Simulation summary

When free holes in Al2GeO4 [No. 40] is calculated with HSE06 + spin-orbit coupling, the peak thermoelectric power factor per relaxation time at 300 K is 11 ×10¹⁰ W/(m K² s), the peak thermoelectric power factor per relaxation time at 600 K is 18 ×10¹⁰ W/(m K² s) and the peak thermoelectric power factor per relaxation time at 900 K is 21 ×10¹⁰ W/(m K² s).